First-principles data

Crystal, Case, Theory, Remark, Initial-state energy (molecule next to the bond) referenced to the free gas and the bare glass [eV]
hydrogenated amorphous silicon carbonitride (SiCN:H) with 39% H (modelled as Si36N22C28H54), "reaction Si-CH3 + HBr → Si-Br + CH4 of one molecule with one Si-CH3 bond, at one 1.86 Å bond picked as typical, with the attacked Si bonded to 2 N and 2 C, and the leaving C to 3 H and 1 Si at angles of 110°, 111° and 112° to the bond", r2SCAN on r2SCAN+rVV10 geometries, not checked against measurements; the glass is a bond-switching model, 0.03
phosphosilicate glass with one P to eight Si (modelled as Si32P4O74), "reaction P-O + H2 → P-H + H-O of one molecule with one P-O bond, at one 1.55 Å bond picked for a low transition state, with the attacked P bonded to 4 O, and the leaving O to 1 P and 1 Si at an angle of 147° to the bond", rev-vdW-DF2 on r2SCAN+rVV10 geometries, not checked against measurements; the glass is a bond-switching model, 0.00
HfSiO4 in the amorphous state, "reaction Hf-O + H2O → Hf-OH + H-O of one molecule with one Hf-O bond, single site chosen for low TS energy, bond length: 2.01 Å, attacked Hf coordination: 6 O, leaving O coordination: 1 Si + 1 Hf, bond angle at that O: 103°", PBE0-D3(BJ) on r2SCAN+rVV10 geometries, not checked against measurements; a learned potential made the glass; other bonds change too; the search is unsure in glasses with a metal, -0.67
porous organosilicate glass (SiCOH) with a CH3:Si ratio of 2:3 (Si27C18O45H54 model), "reaction Si-O + H2O → Si-OH + H-O of one molecule with one Si-O bond, for cleavage of one 1.61 Å bond selected for a low transition-state energy, where the attacked Si has 4 O neighbors and the departing O has 2 Si neighbors, with an Si–O–Si angle of 148°", PBE0-D3(BJ) on r2SCAN+rVV10 geometries, not checked against measurements; the glass is a bond-switching model, -0.29
amorphous SiBCN with 8% H (modelled as Si28B24N54C8H10), "reaction Si-N + HF → Si-F + H-N of one molecule with one Si-N bond, at one 1.78 Å bond picked as typical, with the attacked Si bonded to 4 N, and the leaving N to 3 Si at angles of 111° and 122° to the bond", r2SCAN+rVV10, not checked against measurements; the glass is a bond-switching model; this glass's gap and easiest reactions may be those of defects, -0.52
"OH-containing amorphous SiO2 (OH/Si molar ratio 1/6, cell composition Si36O75H6)", "reaction Si-OH + HCl → Si-Cl + H2O of one molecule with one Si-OH bond, reaction at Si in 4-fold O coordination, cleaving a representative 1.62 Å bond to O that links 1 H and 1 Si at an angle of 114°", PBE0-D3(BJ) on r2SCAN+rVV10 geometries, not checked against measurements; the glass is a bond-switching model, -0.47
Si30C10O55H30 supercell representing OSG (SiCOH) with 1 terminal methyl per 3 Si, "reaction Si-CH3 + HCl → Si-Cl + CH4 of one molecule with one Si-CH3 bond, one site picked for a low-lying product, d(Si–C) = 1.84 Å, attacked Si bound to 3 O + 1 C, leaving C to 3 H + 1 Si, ∠Si–C–X = 111°, 111°, 111°", r2SCAN+rVV10, not checked against measurements; the glass is a bond-switching model, -0.40
F-doped silicon oxide (SiOF) with 7 at.% F (amorphous Si36F8O68 model), "reaction Si-O + H2 → Si-H + H-O of one molecule with one Si-O bond, one site chosen for a low TS energy: bond length 1.62 Å, Si under attack bound to 1 F and 3 O, departing O bound to 2 Si, ∠Si–O–Si = 135°", r2SCAN+rVV10, not checked against measurements; the glass is a bond-switching model, -0.11
a-SiN:H with 20 at.% H (Si44N62H26 model), "reaction Si-H + NH3 → Si-NH2 + H2 of one molecule with one Si-H bond, single 1.48 Å bond chosen as typical, d(Si–H) = 1.48 Å and d(Si–N) = 1.71, 1.75, 1.75 Å at the attacked Si, leaving H coordinated to 1 Si", r2SCAN+rVV10, not checked against measurements; the glass is a bond-switching model, -0.12
SiO2 in the amorphous state, "reaction Si-O + H2 → Si-H + H-O of one molecule with one Si-O bond, at one Si–O–Si linkage of 157°, 1.64 Å breaking bond selected for a low-energy final state, target Si bonded to 4 O, leaving O to 2 Si", r2SCAN on r2SCAN+rVV10 geometries, not checked against measurements; a learned potential made the glass, 0.20
Sc2O3 in the amorphous state, "reaction Sc-O + H2O → Sc-OH + H-O of one molecule with one Sc-O bond, for one 2.14 Å bond chosen as representative, with 6 O around the Sc under attack and 4 Sc around the leaving O, at 97°, 98° and 118° to the bond", rev-vdW-DF2 on r2SCAN+rVV10 geometries, not checked against measurements; a learned potential made the glass; other bonds change too; the search is unsure in glasses with a metal, 1.57
amorphous SiOCN with 11% H (modelled as Si40O40N18C10H14), "reaction Si-N + H2 → Si-H + H-N of one molecule with one Si-N bond, at one 1.73 Å bond picked for a low transition state, with the attacked Si bonded to 2 O, 1 N and 1 C, and the leaving N to 3 Si at angles of 107° and 135° to the bond", rev-vdW-DF2 on r2SCAN+rVV10 geometries, not checked against measurements; the glass is a bond-switching model, -0.14
organosilicate glass (SiCOH) with CH2 as a quarter of its bridges (modelled as Si32C16O48H32), "reaction Si-C + H2 → Si-H + H-C of one molecule with one Si-C bond, at one 1.86 Å bond picked as typical, with the attacked Si bonded to 2 O and 2 C, and the leaving C to 2 H and 2 Si at angles of 107°, 110° and 115° to the bond", r2SCAN+rVV10, not checked against measurements; the glass is a bond-switching model, -0.05
amorphous Zr2Al2O7, "reaction Al-O + H2O → Al-OH + H-O of one molecule with one Al-O bond, at one 1.81 Å bond picked as typical, with the attacked Al bonded to 5 O, and the leaving O to 1 Al and 2 Zr at angles of 112° and 133° to the bond", r2SCAN+rVV10, not checked against measurements; a learned potential made the glass; other bonds change too; the search is unsure in glasses with a metal, 0.67
borophosphosilicate glass with three B and two P to 14 Si (modelled as Si28B6P4O75), "reaction P-O + H2O → P-OH + H-O of one molecule with one P-O bond, at one 1.57 Å bond picked as typical, with the attacked P bonded to 4 O, and the leaving O to 1 P and 1 Si at an angle of 127° to the bond", rev-vdW-DF2 on r2SCAN+rVV10 geometries, not checked against measurements; the glass is a bond-switching model; other bonds change too, -0.39
amorphous TiO2, "reaction Ti-O + HF → Ti-F + H-O of one molecule with one Ti-O bond, at one 1.88 Å bond picked for a low transition state, with the attacked Ti bonded to 6 O, and the leaving O to 3 Ti at angles of 94° and 131° to the bond", PBE0-D3(BJ) on r2SCAN+rVV10 geometries, not checked against measurements; a learned potential made the glass; the search is unsure in glasses with a metal, -0.26
amorphous silicon oxycarbide with 9% C and no H (modelled as Si42C10O64), "reaction Si-O + H2 → Si-H + H-O of one molecule with one Si-O bond, at one 1.61 Å bond picked as typical, with the attacked Si bonded to 4 O, and the leaving O to 2 Si at an angle of 129° to the bond", rev-vdW-DF2 on r2SCAN+rVV10 geometries, not checked against measurements; the glass is a bond-switching model, 0.38
amorphous SiCN:H dielectric whose H atomic fraction is 21% (represented by Si46N32C26H28), "reaction Si-C + HF → Si-F + H-C of one molecule with one Si-C bond, one site selected for low TS energy, d(Si–C) = 1.96 Å, attacked Si with 1 N and 3 C neighbors, leaving C with 4 Si, ∠Si–C–Si = 85°, 110°, 132° from the attacked bond", rev-vdW-DF2 on r2SCAN+rVV10 geometries, not checked against measurements; the glass is a bond-switching model; this glass's gap and easiest reactions may be those of defects, -0.72
HfO2 in the amorphous state, "reaction Hf-O + H2 → Hf-H + H-O of one molecule with one Hf-O bond, attack on Hf bonded to 8 O, cleaving one typical 2.2 Å bond to O that links 3 Hf, at 103° and 144° to that bond", r2SCAN on r2SCAN+rVV10 geometries, not checked against measurements; a learned potential made the glass; the search is unsure in glasses with a metal, 0.51
amorphous Si2N2O, "reaction Si-N + HF → Si-F + H-N of one molecule with one Si-N bond, at one 1.75 Å bond picked as typical, with the attacked Si bonded to 4 N, and the leaving N to 3 Si at angles of 109° and 121° to the bond", r2SCAN on r2SCAN+rVV10 geometries, not checked against measurements; a learned potential made the glass, -0.24
MgAl2O4 in the amorphous state, "reaction Mg-O + H2O → Mg-OH + H-O of one molecule with one Mg-O bond, for one 2.27 Å bond chosen for a low-energy transition state, attacked Mg bonded to 5 O, leaving O bonded to 2 Al and 2 Mg at 86°, 89° and 127° to that bond", r2SCAN+rVV10, not checked against measurements; a learned potential made the glass; other bonds change too; the search is unsure in glasses with a metal, -0.35
silicon-rich amorphous SiN:H containing 13 at.% hydrogen (modeled as Si52N56H16), "reaction Si-N + H2O → Si-OH + H-N of one molecule with one Si-N bond, at one 1.81 Å bond picked for a low product, with the attacked Si bonded to 1 H, 2 N and 1 Si, and the leaving N to 3 Si at angles of 107° and 133° to the bond", r2SCAN+rVV10, not checked against measurements; the glass is a bond-switching model; includes a lasting rearrangement of the glass, -0.41
Si3N4 in the amorphous state, "reaction Si-N + NH3 → Si-NH2 + H-N of one molecule with one Si-N bond, attack on Si bonded to 4 N, cleaving one typical 1.74 Å bond to N that links 3 Si, at 109° and 130° to that bond", PBE0-D3(BJ) on r2SCAN+rVV10 geometries, not checked against measurements; a learned potential made the glass; other bonds change too, 1.05
Ta2O5 in the amorphous state, "reaction Ta-O + H2 → Ta-H + H-O of one molecule with one Ta-O bond, representative scissile bond of 2.02 Å, attacked Ta center 6-fold coordinated by O, departing O 2-fold by Ta with a bond angle of 167°", rev-vdW-DF2 on r2SCAN+rVV10 geometries, not checked against measurements; a learned potential made the glass; the search is unsure in glasses with a metal, 0.00
hydrogenated amorphous silicon carbide (SiC:H) with 42% H (modelled as Si40C44H60), "reaction Si-H + NH3 → Si-NH2 + H2 of one molecule with one Si-H bond, at one 1.5 Å bond picked for a low transition state, with the attacked Si bonded to 1 H and 3 C, and the leaving H to 1 Si", r2SCAN on r2SCAN+rVV10 geometries, not checked against measurements; the glass is a bond-switching model, -0.04
Al2SiO5 in the amorphous state, "reaction Al-O + H2O → Al-OH + H-O of one molecule with one Al-O bond, for cleavage of one 1.7 Å bond chosen for its low transition- and final-state energies, with attack on Al bound to 4 O and the leaving O bridging 2 Al at 126°", rev-vdW-DF2 on r2SCAN+rVV10 geometries, not checked against measurements; a learned potential made the glass; other bonds change too; the search is unsure in glasses with a metal, -1.06
ZrO2 in the amorphous state, "reaction Zr-O + NH3 → Zr-NH2 + H-O of one molecule with one Zr-O bond, attack on Zr bonded to 7 O, cleaving one typical 2.05 Å bond to O that links 3 Zr, at 98° and 140° to that bond", rev-vdW-DF2 on r2SCAN+rVV10 geometries, not checked against measurements; a learned potential made the glass; other bonds change too; the search is unsure in glasses with a metal; includes a lasting rearrangement of the glass, 1.50
Al2O3 in the amorphous state, "reaction Al-O + H2O → Al-OH + H-O of one molecule with one Al-O bond, breaking one 1.83 Å bond picked so that both TS and product lie low in energy, where the target Al has 5 bonds to O and the outgoing O has 3 to Al, the breaking one meeting the others at 118° and 148°", r2SCAN on r2SCAN+rVV10 geometries, not checked against measurements; a learned potential made the glass; other bonds change too; the search is unsure in glasses with a metal; includes a lasting rearrangement of the glass, -0.77
"a-SiOₓ (x = 1.5, Si44O66 model)", "reaction Si-Si + HF → Si-F + H-Si of one molecule with one Si-Si bond, for cleavage of one 2.42 Å bond chosen for its low TS energy, with attack on Si bound to 2 O and 2 Si, the leaving-group Si joined to 2 O and 2 Si at 101°, 105° and 125° to the cleaved bond", r2SCAN on r2SCAN+rVV10 geometries, not checked against measurements; the glass is a bond-switching model, -0.29
borosilicate glass with four B to 15 Si (modelled as Si30B8O72), "reaction B-O + NH3 → B-NH2 + H-O of one molecule with one B-O bond, at one 1.36 Å bond picked as typical, with the attacked B bonded to 3 O, and the leaving O to 1 B and 1 Si at an angle of 125° to the bond", rev-vdW-DF2 on r2SCAN+rVV10 geometries, not checked against measurements; the glass is a bond-switching model, -0.84
"a-SiOₓ (x = 1.75, Si40O70 model)", "reaction Si-O + HF → Si-F + H-O of one molecule with one Si-O bond, representative scissile bond of 1.62 Å, attacked Si center 4-fold coordinated by O, departing O 2-fold by Si with a bond angle of 135°", r2SCAN+rVV10, not checked against measurements; the glass is a bond-switching model, -0.49
amorphous InGaZnO4, "reaction In-O + H2O → In-OH + H-O of one molecule with one In-O bond, at one 2.19 Å bond picked as typical, with the attacked In bonded to 6 O, and the leaving O to 4 In at angles of 108°, 112° and 139° to the bond", PBE0-D3(BJ) on r2SCAN+rVV10 geometries, not checked against measurements; a learned potential made the glass; other bonds change too; the search is unsure in glasses with a metal, 0.27